trigonal MoZrN2 (P31m) by r²SCAN => V/N 12 A^3/atom
tialite (TiAl2O5), P_Al, 1 in 12 by r²SCAN => substitutional energy 5.8 eV
tetragonal Cu3Ni4Ti (I4/mmm), (100) surface plane, 3.6 Å film by PBEsol => WF 4.8 eV
ZrB2, (10-11)-oriented film, about 13 Å thick by vdW-DF3-opt1 => mean density of states in a window of roughly ±0.2 eV centred on EF 0.222 states/eV per atom